DFT results

HSE06 predicts that the Na_i–Mg_Si complex in quartz (SiO2) (space group P3221) (charge 0, spin 1/2, about C1 symmetry, nucleus: Si with 4 O at 1.60 to 1.62 Å, 3.47 Å from the atom with the most spin) (remark: the isotropic part lacks core polarization) has a weakest principal silicon-29 hyperfine coupling of 14.2 MHz, a ²⁹Si principal hyperfine coupling constant (intermediate in magnitude) of 16.7 MHz and a silicon-29 hyperfine interaction along the principal axis of strongest coupling of 17.8 MHz.
HSE06 predicts that N on C's site next to Ti on Si's site in 4H-SiC (space group P63mc) (4H polytype, charge 0, spin 1/2, on the hexagonal site of C and the quasi-cubic site of Si, about Cs symmetry, nucleus: Si with 4 C at 1.85 to 1.91 Å, 3.22 Å from the atom with the most spin) (remark: the isotropic part lacks core polarization) has a weakest principal silicon-29 hyperfine coupling of -37.7 MHz, a ²⁹Si principal hyperfine coupling constant (intermediate in magnitude) of -37.8 MHz and a silicon-29 hyperfine interaction along the principal axis of strongest coupling of -42.9 MHz.